First-principles data

At the PBEsol+D3 level, CaO5Sn2 (C2/c, monoclinic) shows a hole mass (harmonic mean over directions) of 2.641 m_e.
According to PET-OMat-S (machine-learned potential), AgCuSe4SnZn (P1, triclinic) has a shear modulus (Hill average) of 18.83 GPa, a Young's modulus (Hill average) of 50.27 GPa, a highest zone-centre vibration of the computed cell of 218.3 cm⁻¹, an energy relative to the I-4 order of -3.594 meV/atom, a Poisson's ratio (Hill average) of 0.335 and a longitudinal speed of sound in a polycrystal of 3.723 km/s.
According to r²SCAN, S3Sc4 (Cmmm, orthorhombic) (strained +2.25% in shear between [010] and [100]) has a mean distance to the nearest neighbour of 2.552 Å, a shortest distance from Sc to its first shell of neighbours of 2.551 Å and a longest distance from Sc to its first shell of neighbours of 2.575 Å.
According to HSE06, GeNi4S4Se (R3m, rhombohedral) has a calculated band gap of 0.00 eV.
At the TM level, SbAs (Pmma) (Pmma order with 33% unlike pairs) (remark: doubtful: it includes the strain energy of another functional's geometry) shows an energy relative to the Imm2 order of 77.06 meV/atom.
At the PBEsol level, a 2D sheet of B3GaN2P2 (uniaxial strain εyy = -2%, y in-plane and ⊥ shortest lattice vector) shows an ionization energy of 5.20 eV.
At the PBEsol+D3(BJ) level, Cs2MgSi (Cmcm) shows a calculated band gap of 0.22 eV.
At the TPSS level, AuNi2Zn (I4/mmm, tetragonal) ((001) in-plane biaxial strain of -2.25%, no out-of-plane cell relaxation) shows a calculated band gap of 0.00 eV.